Task: estimate the HSE06 result for AlCNNb(112̄0) in P3m1 (6.4 Å film).
Answer: theoretical lowest direct bandgap 0.880 eV